Computed values

1. P63mc phase of GaN incorporating 2.7×10²¹ Mg atoms per cm³ in place of 6.25% of its Ga atoms, periodic array of neutral dopants, at the undoped r2SCAN lattice, no spin-orbit coupling: HSE06 on r2SCAN geometries (remark: not checked against measurements) number of free holes per dopant 1, theoretical band gap of the undoped host 3.199 eV
2. amorphous InZnO_x (In/Zn = 5/1), Zn atom (bonded to 4 O at 1.96 to 2.01 Å), defect-free, quenched sample 1: DFT (r2SCAN) (remark: such values missed their lab check; a learned potential made the glass) quadrupole coupling C_Q of ⁶⁷Zn -14.2 MHz, field-gradient asymmetry η 0.63
3. 3C-SiC, lithium substituting for silicon (Li_Si), neutral, 3 unpaired electrons: PBEsol (partly with r2SCAN force constants) + T-matrix and Boltzmann transport (remark: the same calculation in r2SCAN missed its lab check; leaves out scattering by the defect's spin or reorientation; may not be converged in the phonon mesh; the change in the bonds probably reaches beyond the atoms calculated; from a small supercell, whose images affect the defect strongly) threshold defect concentration (lowering the lattice thermal conductivity at 300 K by 10%) 4.6e+18 cm⁻³, threshold defect concentration (lowering the lattice thermal conductivity at 300 K by 50%) 7e+19 cm⁻³
4. monoclinic ZrO2, complex formed by hydrogen in an interstitial position and carbon substituting for oxygen (H_i–C_O), charge 0, spin 1/2, on the O site with 3 Zr at a mean 2.09 Å, about C1 symmetry, nucleus: O with 4 Zr at 2.14 to 2.27 Å, 2.63 Å from the atom with the most spin: DD-PBE0 on HSE06 geometries (remark: this charge is never the stable one) isotropic ¹⁷O hyperfine coupling a -7.91 MHz, axial ¹⁷O hyperfine coupling b (A∥ = a + 2b) -4.25 MHz, quadrupole coupling eQVzz/h of ¹⁷O -0.72 MHz, net spin on the atom (in its Voronoi cell) 0.025 electrons
5. freestanding HfO2 membrane with (101) faces and 8 cation layers, derived from the polar oIII polymorph (Pca2_1), polar axis c, with 1 HF taken up on each face per 36 Å² cell: LDA on r2SCAN+rVV10 geometries (remark: not checked against measurements; sensitive to the arrangement of H) vacuum level at the polarization's positive face minus that at its negative face -2.35 eV
6. vitreous Si4O5N2, reaction Si-N + HF → Si-F + H-N of one molecule with one Si-N bond, at one 1.62 Å bond picked for a low transition state, with the attacked Si bonded to 3 N and 1 O, and the leaving N to 2 Si at an angle of 142° to the bond: PBE0-D3(BJ) on r2SCAN+rVV10 geometries (remark: barely checked against measurements; a learned potential made the glass; probably about 0.2 eV too low, to judge by coupled cluster on molecules; the highest of 3 saddles; the attacked bond doesn't fully break; a higher saddle may lie on the way) transition-state energy (relative to the free gas and the empty glass) -0.06 eV, activation barrier (from the molecule's lowest state beside the bond) 0.41 eV
7. Mo in Im-3m, (100) cleavage, cut between atomic planes 1.58 Å apart, reconstructed in a cell of 4.46 × 4.46 Å: PBEsol on rescaled r2SCAN geometries (remark: not checked against measurements; may be of another magnetic state) relaxed work of separation (both faces together, for the lowest structure found in r2SCAN) 7.12 J/m²
8. reaction Ir(acac)3(g) + 9/2 CH3OH(g) → Ir(s) + 6 CH3CHO(g) + 3/2 C2H4(g) + 9/2 HCHO(g), acac: acetylacetonate: rev-vdW-DF2 (remark: this method missed its lab check, putting depositions too far uphill) electronic reaction energy 6.78 eV, reaction free energy with each gas at 1 bar (200 °C) 0.41 eV, reaction free energy with each gas at 1 bar (300 °C) -0.71 eV, reaction free energy with each gas at 1 bar (400 °C) -1.82 eV
9. hydroxylated bixbyite Y2O3(111), with 3.1 bridging OH per nm², reaction O-H* + MoO2Cl2 → O-MoO2Cl* + HCl (first ligand exchange), 1.94 nm² cell: r2SCAN+rVV10 zero-point correction to the activation barrier (from the adsorbed state) -0.08 eV, zero-point correction to the transition-state energy (relative to the separated reactants) -0.04 eV, zero-point correction to the adsorption energy before reaction 0.04 eV, zero-point correction to the reaction energy (from the separated reactants to the separated products) -0.08 eV
10. amorphous InZnO_x (In/Zn = 1/1), O atom (bonded to 2 In and 3 Zn; 3.11 Å from the defect) at interstitial H (charge -1; as H on metal; nearest metals Zn at 1.6 Å, Zn at 1.8 Å, In at 2.6 Å, In at 2.8 Å and Zn at 3.2 Å): LAK on r2SCAN geometries (remark: such values missed their lab check; a learned potential made the glass; usually not the lowest form at this charge; includes a lasting rearrangement of the glass) quadrupole coupling C_Q of ¹⁷O 1.50 MHz
11. clean Si(001)-2×1, band of the antisymmetric Sn-H stretch of SnH3 bonded to Si (one mode per cell) at the reacting site after the step SnH4(g) → SnH3* + H* (at the two atoms of one dimer (bare Si and bare Si)), 2.4 nm² cell: DFT (PBEsol) (remark: not checked against measurements; the product may have lower forms) infrared intensity (per cell, field normal to the surface) 3.5 km/mol
12. interstitial Sn in amorphous Si3N4, charge 0, mean over cells' lowest sites: PBEsol on r2SCAN geometries (remark: not checked against measurements; a learned potential made the glass; the guest binds to a flaw of the glass in some cells; this method may prefer other sites) solution energy (against bulk Sn) 1.46 eV, solution energy (against a free Sn atom) -2.10 eV
13. ligand exchange reaction [In(H2O)6]³⁺ + HO2⁻ → [In(HO2)(H2O)5]²⁺ + H2O in water, ligand, in any protonation state: peroxide: ωB97M-V/SMD//B3LYP-D4 with no outer waters (remark: this method missed its lab check; the method's mean absolute error on like measurements is 8.1 log units) log10 of the binding constant at 25 °C 17.4, standard Gibbs energy of reaction at 25 °C -99.1 kJ/mol
14. amorphous In-Ga-Zn oxide (In:Ga:Zn = 3:1:1), Zn atom (bonded to 4 O; 2.80 Å from the defect) at interstitial H (charge -1; as a hydroxyl; nearest metals Ga at 2.4 Å, Zn at 2.7 Å, Ga at 2.8 Å, Zn at 2.8 Å and Zn at 3.0 Å): DFT (r2SCAN) (remark: such values missed their lab check; a learned potential made the glass; it may ionize in a larger cell; metals trap two of the electrons, and in HSE06 such forms are almost never as stable as charge +1; includes a lasting rearrangement of the glass) quadrupole coupling C_Q of ⁶⁷Zn -25.9 MHz, field-gradient asymmetry η 0.65
15. SiO2 (amorphous, 4.1 surface OH per nm²), O atom (in a molecule with no bond to the surface; bonded to H and C; donating an H bond to O) of intact adsorbed acetylacetone (enol), coverage 0.69 per nm²: r2SCAN+rVV10 (remark: one small patch, and a learned potential made the glass; the surface is metastable, as it has a lower form) bond length O-H 1.04 Å, bond length O-C 1.32 Å, hydrogen-bond length from H to its acceptor (donated to O) 1.45 Å, height above the adsorbate-free surface's top heavy atom -0.7 Å
16. CH3CH(CH2)NCHCHNCH(CH3)CH3(ads) → CH3CH(CH3)NCHCHNC(CH2)CH3(ads) + H(ads) on Ni-terminated δ-Ni2Si(100) (axes b < a < c): rev-vdW-DF2 C-H distance in the transition state (breaking bond) 1.59 Å, magnitude of the transition state's imaginary frequency (rigid slab) 762 cm-1, net Bader charge on the adsorbate in the transition state -1.16 e, zero-point correction to the forward barrier -0.17 eV